the scandium zirconium nitride Sc2Zr3N4 [P-3m1] was studied in DFT-LDA, where its formation energy equals -2.04 eV/atom. Within PET-OMat-S (machine-learned potential), the indium bismuth sulfide In2BiS [P4/mmm] is found to have a formation energy of -0.13 eV/atom. the barium strontium gold oxide Ba3SrAu2O [Cmmm] was studied in r2SCAN meta-GGA (remark: doubtful: it includes the strain energy of another functional's geometry), where its formation energy equals -1.20 eV/atom. Within r2SCAN meta-GGA, the vanadium niobium germanide V2Nb2Ge3 [R-3m] (remark: doubtful: the run may have ended in a false, metastable or unconverged electronic or spin state) is found to have a formation energy of 0.03 eV/atom.